DFT results

formula	symmetry	case	theory	result
ZrCrAu8	P4/m, tetragonal	on the lattice of ZrTiAu8	DFT-r2SCAN	avg. NN distance r_NN 2.870 Å; average nearest-neighbor distance at the 12-coordinate Cr site 2.890 Å
Sr2Mn2OTe2F2	I4/mmm, tetragonal	on the lattice of Sr2Mn2OSe2F2	DFT-HSE06	avg. NN distance r_NN 2.420 Å; average nearest-neighbor distance at the 4-coordinate Te site 2.886 Å
ordered In0.75Al0.25As0.5Sb0.5	Pmm2, orthorhombic	+3% uniaxial strain along [010], other dimensions held	DFT-r2SCAN	avg. NN distance r_NN 2.688 Å; shortest Sb nearest-neighbour distance 2.709 Å; first-shell Sb bond distance (max.) 2.826 Å
1T-vanadium disulfide	-	+2.25% shear strain between [11-20] and [0001]	r2SCAN+D3(BJ)	avg. NN distance r_NN 2.350 Å; shortest S nearest-neighbour distance 2.350 Å; first-shell S bond distance (max.) 2.354 Å
CsAgBr2	R-3m	on the lattice of RbAgBr2	DFT-r2SCAN	avg. NN distance r_NN 3.039 Å; average nearest-neighbor distance at the 6-coordinate Cs site 3.442 Å
VTa3Nb2C6	P3m1, trigonal	on the lattice of HfTa3Nb2C6	DFT-r2SCAN	avg. NN distance r_NN 2.237 Å; average nearest-neighbor distance at the 6-coordinate V site 2.192 Å
ordered Mg0.2Zn0.8S0.6Te0.4	I-4m2, tetragonal	on the lattice of MgCd4S3Te2	DFT-r2SCAN	avg. NN distance r_NN 2.623 Å; average nearest-neighbor distance at the 4-coordinate Zn site 2.598 Å
Hg3BiClI2	Pm, monoclinic	on the lattice of Cd3BiClI2	DFT-r2SCAN	avg. NN distance r_NN 2.753 Å; average nearest-neighbor distance at the 4-coordinate Hg site 2.910 Å
In2Al2N3As	Pm	-3% biaxial strain in the (001) plane, other dimensions held	DFT-r2SCAN	avg. NN distance r_NN 2.011 Å; shortest Al nearest-neighbour distance 1.863 Å; first-shell Al bond distance (max.) 1.950 Å
Ti4Pt4In2BiSb	I-4	+4.5% uniaxial strain along [110], other dimensions held	DFT-r2SCAN	avg. NN distance r_NN 2.686 Å; shortest Sb nearest-neighbour distance 2.689 Å; first-shell Sb bond distance (max.) 2.715 Å
LuZnPO	R-3m	on the lattice of LaZnPO	DFT-r2SCAN	avg. NN distance r_NN 2.297 Å; average nearest-neighbor distance at the 4-coordinate Lu site 2.335 Å
HfTi2S6	P-31m, trigonal	-1.5% biaxial strain in the (0001) plane, other dimensions held	r2SCAN+D3(BJ)	avg. NN distance r_NN 2.428 Å; shortest S nearest-neighbour distance 2.419 Å; first-shell S bond distance (max.) 2.501 Å
Sn3MgO4	Amm2, orthorhombic	+1.5% shear strain between [010] and [100]	r2SCAN+rVV10	avg. NN distance r_NN 2.090 Å; shortest Sn nearest-neighbour distance 2.183 Å; first-shell Sn bond distance (max.) 2.217 Å
TaNiCu4	F-43m, cubic	on the lattice of TaPtCu4	DFT-r2SCAN	avg. NN distance r_NN 2.515 Å; average nearest-neighbor distance at the 16-coordinate Ni site 2.825 Å
ordered In0.5Ga0.5S0.25Se0.75	Pm, monoclinic	-3% biaxial strain in the (001) plane, other dimensions held	r2SCAN+D3(BJ)	avg. NN distance r_NN 2.428 Å; shortest S nearest-neighbour distance 2.332 Å; first-shell S bond distance (max.) 2.536 Å
ordered SnSe0.75Te0.25	R-3m, rhombohedral	+1.5% biaxial strain in the (0001) plane, other dimensions held	DFT-PBEsol	avg. NN distance r_NN 3.027 Å; shortest Se nearest-neighbour distance 3.008 Å; first-shell Se bond distance (max.) 3.014 Å
ordered Mg0.5Cd0.5Sc	P4/mmm, tetragonal	on the lattice of MgSc2In	DFT-r2SCAN	avg. NN distance r_NN 3.135 Å; average nearest-neighbor distance at the 12-coordinate Cd site 3.168 Å
Ba2ZnSeO6	Fm-3m	+2.4% biaxial strain in the (001) plane, other dimensions held	DFT-r2SCAN	avg. NN distance r_NN 2.079 Å; shortest Ba nearest-neighbour distance 2.861 Å; first-shell Ba bond distance (max.) 2.889 Å
ordered Hf0.5Zr0.5GeO4	I-4m2, tetragonal	+1.6% biaxial strain in the (100) plane, other dimensions held	DFT-r2SCAN	avg. NN distance r_NN 1.820 Å; shortest Ge nearest-neighbour distance 1.756 Å; first-shell Ge bond distance (max.) 1.760 Å
YRu2GeSi	I4mm	+3% biaxial strain in the (001) plane, other dimensions held	DFT-r2SCAN	avg. NN distance r_NN 2.568 Å; shortest Si nearest-neighbour distance 2.388 Å; first-shell Si bond distance (max.) 2.636 Å
Sr2CdI6	C2/m	on the lattice of Sr2MgI6	r2SCAN+rVV10	avg. NN distance r_NN 3.123 Å; average nearest-neighbor distance at the 6-coordinate Cd site 3.044 Å
Rb2Mg2PBi	P4mm	on the lattice of K2Mg2PBi	DFT-r2SCAN	avg. NN distance r_NN 3.009 Å; mean radius of the first coordination shell around the rubidium site 3.709 Å
SrMg6Y	P4/mmm, tetragonal	on the lattice of CaMg6Y	DFT-r2SCAN	avg. NN distance r_NN 3.252 Å; average nearest-neighbor distance at the 12-coordinate Sr site 3.386 Å
NbZr3C2N2	Cmmm, orthorhombic	on the lattice of HfZr3C2N2	DFT-r2SCAN	avg. NN distance r_NN 2.302 Å; average nearest-neighbor distance at the 6-coordinate Nb site 2.290 Å